First-principles data

Sr2TiAlO6 [Fm-3m, No. 225]; r²SCAN+rVV10; D(E) averaged from about 0.4 eV below to about 0.4 eV above E$_F$ 0.457 states/eV per atom
HfH2S2 [C2/m]; DFT (LDA); Hill shear modulus 16.72 GPa; Hill-averaged Young's modulus 41.48 GPa; Poisson's ratio (Voigt–Reuss–Hill average) 0.241
SrLaTi2O6 [Pmn21], H substituting for O (site 3 of 4), 1 in 24; DFT (r2SCAN); D(E) averaged from about 0.4 eV below to about 0.4 eV above E$_F$ 0.326 states/eV per atom
InMn$_2$GaO$_6$ [R3, no. 146]; TASK; maximum local spin moment 4.396 Bohr magnetons
Pt$_8$Ge [I4/mmm, no. 139]; PET-MAD-S 1.6 (machine-learned potential); atomic volume 15 Å^3/atom
face-centered cubic Au; r²SCAN+SOC; D(E) averaged from about 0.4 eV below to about 0.4 eV above E$_F$ 0.286 states/eV per atom
Hg$_4$S$_2$SeTe [I-42m, no. 121], As-for-Te substitution, 1 in every 4 substituted; hybrid DFT (HSE06) (remark: doubtful: it includes the strain energy of another functional's geometry); substitution energy 1.4 eV
TlPbI3 [Cmcm], Ga substituting for Pb, 1 in 6; DFT (r2SCAN); unit-cell parameter a 4.630 Å; lattice parameter b 15.20 Å; c lattice constant 11.78 Å; mean distance between the dopant and its 6 nearest neighbours 3.028 Å; change in cell volume per atom -2.271 %